CuBiHfS4 in Imma, orthorhombic, neutral S interstitial, 28-atom host supercell, chemical potentials taken from the elemental phases; PET-OMat-S (machine-learned potential); defect formation energy 1.30 eV
RuI3 in P6_3/mcm, hexagonal, neutral O interstitial defect, 24-atom supercell, I-rich conditions; LDA (remark: doubtful: it includes the strain energy of another functional's geometry); defect formation energy -1.08 eV
RbCuCl3 in I4/mmm, tetragonal, neutral vacant Cl site (6-fold site), 40-atom host supercell, chemical potentials taken from the elemental phases; PET-OMat-S (machine-learned potential); defect formation energy 0.86 eV
HfTi3P2 in I4mm, neutral P vacancy (next to 1 Hf and 8 Ti), 30-atom cell, from the pure elements; SevenNet-l3i5 (machine-learned potential); defect formation energy 4.26 eV